DFT results

Calculations on the niobium interstitial (Nb_i) in c-silicon (μ_tot(q = 0) = 1 μB, μ_tot(q = -1) = 0 μB) with HISS yield a configuration coordinate displacement ΔQ for the 0/-1 transition of 1.00 amu^½ Å and a largest atom displacement on changing charge state, 0/-1 of 0.07 Å.

With HISS, we obtain for oxygen at the carbon position neighboring a silicon vacancy (O_C–V_Si) in 4H-silicon carbide (P63mc) (C_h–Si_k site pair, total magnetization 1 μ_B (q = +1) and 2 μ_B (q = 0)) (remark: may be a broken-symmetry spin state) a configuration coordinate displacement ΔQ for the +1/0 transition of 0.82 amu^½ Å and a largest atom displacement on changing charge state, +1/0 of 0.11 Å.

With HSE06, we obtain for interstitial H near SiO2 on Si-strained Si0.75Ge0.25(001) (d = 5.4 Å from interface 1 into a-SiO2, bonding: 1 O (q = +1), 1 Si (q = -1)) (remark: one site in one model; a metastable level; its depth differs with its charge; this method missed its lab check; includes rebonding) a configuration coordinate displacement ΔQ for the 0/-1 transition of 5.5 amu^½ Å.

With DD-r²SCAN, we obtain for ruthenium at the gallium position (Ru_Ga) in wurtzite gallium nitride (μ_tot(q = +2) = 1 μB, μ_tot(q = +1) = 0 μB) a configuration coordinate displacement ΔQ for the +2/+1 transition of 1.06 amu^½ Å and a largest atom displacement on changing charge state, +2/+1 of 0.06 Å.

Calculations on platinum at the gallium position (Pt_Ga) in IGZO (P2/m) (ordered cation arrangement, net magnetization 1 μB (q = 0), 0 μB (q = -1)) with r²SCAN yield a configuration coordinate displacement ΔQ for the 0/-1 transition of 3.37 amu^½ Å and a largest atom displacement on changing charge state, 0/-1 of 0.32 Å.

Calculations on Sc on Si's site in α-quartz SiO2 (P3221) (net spin 2 μB at charge +1 and 1 μB at charge 0, in a metastable form at charge +1) with DD-r²SCAN (remark: the same atoms are lower as another defect) yield a configuration coordinate displacement ΔQ for the +1/0 transition of 1.96 amu^½ Å and a largest atom displacement on changing charge state, +1/0 of 0.18 Å.

With DD-r²SCAN, we obtain for niobium at the silicon position (Nb_Si) in beta-silicon nitride (P63/m) (total spin moment of 0 μB in the -3 charge state and 1 μB in the -4 charge state, with a metastable structure in the -3 charge state) (remark: one charge is never the lowest (negative U); an unsure charge correction) a configuration coordinate displacement ΔQ for the -3/-4 transition of 1.59 amu^½ Å and a largest atom displacement on changing charge state, -3/-4 of 0.14 Å.

Calculations on an O vacancy near the nitrided SiO2/4H-SiC interface (polar faces) (C-face 4H-SiC(000-1) with nitrided SiO2, site bonded to 2 Si in the amorphous SiO2, 4.3 Å from interface 2) with HSE06 (remark: one site in one model; a metastable level; not converged with the cell's size; this method missed its lab check; includes rebonding) yield a configuration coordinate displacement ΔQ for the +2/+1 transition of 8.2 amu^½ Å.

Calculations on molybdenum at the zirconium position (Mo_Zr) in monoclinic zirconia (μ_tot(q = 0) = 2 μB, μ_tot(q = -1) = 3 μB) with r²SCAN yield a configuration coordinate displacement ΔQ for the 0/-1 transition of 2.90 amu^½ Å and a largest atom displacement on changing charge state, 0/-1 of 0.31 Å.

With HSE06, we obtain for interstitial O near the interface of SiO2 on Si(001) under 1.5% biaxial compression (0.1 Å into Si, measured from interface 1, 2 Si bonds (q = 0), 2 Si bonds (q = -2)) (remark: one site in one model; one charge is only metastable; this method missed its lab check; includes rebonding) a configuration coordinate displacement ΔQ for the 0/-2 transition of 12.9 amu^½ Å.

With HSE06, we obtain for the fluorine interstitial neighboring the hydrogen interstitial (F_i–H_i) in monoclinic hafnium oxide (P21/c) (total spin moment of 1 μB in the -1 charge state and 0 μB in the -2 charge state, with a metastable structure in the -1 charge state) (remark: one charge is never the lowest (negative U); the pair isn't bound at some charges) a configuration coordinate displacement ΔQ for the -1/-2 transition of 3.39 amu^½ Å and a largest atom displacement on changing charge state, -1/-2 of 0.43 Å.

With HISS, we obtain for Pd on Al's site in alpha-Al2O3 (R-3c) (net spin 2 μB at charge -1 and 1 μB at charge -2) a configuration coordinate displacement ΔQ for the -1/-2 transition of 2.77 amu^½ Å and a largest atom displacement on changing charge state, -1/-2 of 0.22 Å.

With r²SCAN, we obtain for a gallium vacancy (V_Ga) in beta-gallium oxide (C2/m) (4-fold O-coordinated Ga site, mean distance 1.84 Å, total magnetic moment 1 μB for q = -2 and 0 μB for q = -3, metastable configuration for q = -2) (remark: one charge is never the lowest (negative U)) a configuration coordinate displacement ΔQ for the -2/-3 transition of 1.99 amu^½ Å and a largest atom displacement on changing charge state, -2/-3 of 0.13 Å.

Calculations on titanium at the gallium position (Ti_Ga) in zinc-blende gallium arsenide (F-43m) (μ_tot(q = +1) = 0 μB, μ_tot(q = 0) = 1 μB) with r²SCAN yield a configuration coordinate displacement ΔQ for the +1/0 transition of 1.30 amu^½ Å and a largest atom displacement on changing charge state, +1/0 of 0.04 Å.

Calculations on a regular Si atom (as a self-trapping site) near the interface of monoclinic HfO2(001) on amorphous SiO2 (4-coordinated site (all O) in amorphous SiO2, 0.6 Å away from interface 1) with HSE06 (remark: one site in one model; includes a wider rearrangement of the stack; this method missed its lab check; includes rebonding) yield a configuration coordinate displacement ΔQ for the 0/-2 transition of 16.6 amu^½ Å.

Calculations on interstitial H near the interface of amorphous Al2O3 on amorphous InGa3Zn2O8 (1.3 Å into the amorphous InGa3Zn2O8 from interface 2, bonded to 1 O at charge +1, bonded to 1 Ga + 1 In at charge -1) with HSE06 (remark: one site in one model; a metastable level; the glass itself may hold the carrier; not converged with the cell's size; its depth differs with its charge; this method missed its lab check; includes rebonding) yield a configuration coordinate displacement ΔQ for the 0/-1 transition of 13.2 amu^½ Å.

Calculations on gallium at the hafnium position (Ga_Hf) in ordered Hf0.5Zr0.5O2 (Pc) (μ_tot(q = -2) = 1 μB, μ_tot(q = -3) = 0 μB) with r²SCAN (remark: one charge is never the lowest (negative U); the same atoms are lower as another defect) yield a configuration coordinate displacement ΔQ for the -2/-3 transition of 5.02 amu^½ Å and a largest atom displacement on changing charge state, -2/-3 of 0.44 Å.

Calculations on zinc at the silicon position (Zn_Si) in sinoite (disilicon dinitride oxide) (μ_tot(q = -1) = 1 μB, μ_tot(q = -2) = 0 μB) with r²SCAN yield a configuration coordinate displacement ΔQ for the -1/-2 transition of 0.91 amu^½ Å and a largest atom displacement on changing charge state, -1/-2 of 0.10 Å.

With HSE06, we obtain for near-interface oxygen vacancy in a-SiO2/a-InGaZnO4 (layer: amorphous InGaZnO4, distance from interface 1: 0.8 Å, bonded atoms: 1 Ga + 1 In + 1 Si) (remark: one site in one model; one charge is only metastable; the glass itself may hold the carrier; a lower structure may be missing; this method missed its lab check; includes rebonding) a configuration coordinate displacement ΔQ for the +2/0 transition of 24.2 amu^½ Å.

Calculations on a boron vacancy (V_B) in cubic boron arsenide (μ_tot(q = -1) = 2 μB, μ_tot(q = -2) = 1 μB) with DD-r²SCAN (remark: the spin is unsure) yield a configuration coordinate displacement ΔQ for the -1/-2 transition of 2.30 amu^½ Å and a largest atom displacement on changing charge state, -1/-2 of 0.13 Å.

Calculations on carbon at the silicon position neighboring a silicon vacancy (C_Si–V_Si) in zinc-blende Si0.5Ge0.5 (chemically ordered alloy, total spin moment of 1 μ_B in the -1 charge state and 0 μ_B in the -2 charge state) with HSE06 (remark: the spin is unsure; the same atoms are lower as another defect) yield a configuration coordinate displacement ΔQ for the -1/-2 transition of 2.51 amu^½ Å and a largest atom displacement on changing charge state, -1/-2 of 0.18 Å.

With HSE06, we obtain for nitrogen vacancy (V_N) in the vicinity of the Si3N4/Si(001) interface (3-coordinated site (all Si) in amorphous Si3N4, 3.2 Å away from interface 1) (remark: one site in one model; the defect moves or rebonds away from this site; this method missed its lab check; includes rebonding) a configuration coordinate displacement ΔQ for the +1/-1 transition of 8.8 amu^½ Å.

Calculations on Ag on Ge's site in diamond-cubic Ge (Fd-3m) (net spin 2 μB at charge -1 and 1 μB at charge -2) with HISS (remark: the spin is unsure) yield a configuration coordinate displacement ΔQ for the -1/-2 transition of 2.41 amu^½ Å and a largest atom displacement on changing charge state, -1/-2 of 0.09 Å.

With r²SCAN, we obtain for gallium at the phosphorus position (Ga_P) in cubic indium phosphide (F-43m) (μ_tot(q = 0) = 2 μB, μ_tot(q = -1) = 1 μB) (remark: the spin is unsure) a configuration coordinate displacement ΔQ for the 0/-1 transition of 3.25 amu^½ Å and a largest atom displacement on changing charge state, 0/-1 of 0.15 Å.